First-principles data

DFT (r2SCAN) predicts that a (010)-oriented surface of monoclinic In₃S₂Se₂ (C2/m, No. 12) (7.7 Å thick layer) has an average nearest-neighbor distance of 2.559 angstrom, a film thickness t from the outermost nuclear positions of 8.318 angstrom and a shortest interatomic distance d_min of 2.501 angstrom.